Calculations on MgAlGaO4 in No. 8 with HSE06 (remark: doubtful: it includes the strain energy of another functional's geometry) yield a formation energy referenced to the R3m phases of MgAl2O4 and MgGa2O4 of -14.26 meV atom⁻¹.